First-principles data

Mg$_2$NiO$_3$ (magnesium nickel oxide) in No. 71 by HSE06 hybrid DFT => calculated E$_g$^dir 5.35 eV, D$_{calc}$ 4.68 g/cm^3, energy relative to competing phases 3 meV per atom
MgTh2O4Se in P4/mmm by r2SCAN meta-GGA => calculated E$_g$^dir 2.81 eV
NpHO in No. 166 by HSE06 hybrid DFT => calculated E$_g$^dir 1.92 eV
zinc diselenite (ZnSe$_2$O$_5$) in No. 60 by HSE06 hybrid DFT => calculated E$_g$^dir 4.41 eV, calculated band gap including spin-orbit coupling 4.40 eV
Sr$_3$LaAlNb$_4$SiO$_{14}$ in No. 4 by HSE06 hybrid DFT => calculated E$_g$^dir 2.42 eV
AgCuAl$_2$Te$_4$ (silver copper aluminum telluride) in No. 82 by HSE06 hybrid DFT => calculated E$_g$^dir 2.13 eV, calculated band gap including spin-orbit coupling 1.91 eV
GaAlSe$_3$ (gallium aluminum selenide) in No. 36 by HSE06 hybrid DFT => calculated E$_g$^dir 2.72 eV
RbSrB$_3$O$_6$ in No. 20 by HSE06 hybrid DFT => calculated E$_g$^dir 5.97 eV
Hf$_3$GeO$_8$ in No. 121 by HSE06 hybrid DFT => calculated E$_g$^dir 6.57 eV, calculated band gap including spin-orbit coupling 6.36 eV
SbO$_2$F in No. 14 by HSE06 hybrid DFT => calculated E$_g$^dir 3.32 eV, calculated band gap including spin-orbit coupling 3.30 eV
AlPaBr$_4$Cl$_4$ in No. 82 by HSE06 hybrid DFT => calculated E$_g$^dir 3.55 eV
zinc aluminum telluride (ZnAl$_2$Te$_4$) in No. 40 by HSE06 hybrid DFT => calculated E$_g$^dir 1.79 eV, calculated band gap including spin-orbit coupling 1.56 eV, D$_{calc}$ 4.80 g/cm^3, energy relative to competing phases 17 meV per atom [experiment: ZnAl2Te4 (phase not stated): density = 4.95 g/cm³]
Mg9Hg8Br18 in P-31m by HSE06 hybrid DFT => calculated E$_g$^dir 1.64 eV, calculated band gap including spin-orbit coupling 0.91 eV
ZnMn2O3 in C2/m by HSE06 hybrid DFT => calculated E$_g$^dir 1.96 eV
SrCaTiO$_4$ (strontium calcium titanium oxide) in No. 57 by HSE06 hybrid DFT => calculated E$_g$^dir 3.65 eV, calculated band gap including spin-orbit coupling 3.65 eV, D$_{calc}$ 4.39 g/cm^3, energy relative to competing phases 34 meV per atom
MgAgAs-type DyPdSb by HSE06 hybrid DFT (remark: 4f levels left out) => calculated E$_g$^dir 1.33 eV, calculated band gap including spin-orbit coupling 0.37 eV